Simulation summary

* gas-phase dissociative attachment (e + RhF$_2$(OH) → OH⁻ + RhF$_2$): PBE0-D3(BJ)//ωB97X-D3(BJ) (remark: not checked against measurements) thermodynamic energy threshold E$_{thr}$ at 0 K 0.41 eV